Within RPBE//rev-vdW-DF2, the reaction HCOOH* → COOH* + H* on Ru(0001) precovered with 4.9 C2H5 per nm² (1.02 nm² cell) (remark: the layer has a lower arrangement that the search missed; the search may have missed a lower arrangement of the layer; the barrier may be far too high, as the top wasn't joined to the reactant; any barrier to entering the layer is left out; no saddle, as the path falls straight to the products) is found to have an energy of the proposed path's top relative to the gas-phase reactant of 0.87 eV.